Calculated properties

[r²SCAN+rVV10] Y5Se5S2 (space group C2/m): formation energy = -2.26 eV per atom
[DFT (r2SCAN)] MnAu6Sn (space group P4/mmm): nearest neighbours (Au–Au) = 2.87 Å, nearest neighbours (Mn–Au) = 2.87 Å, nearest neighbours (Au–Sn) = 2.92 Å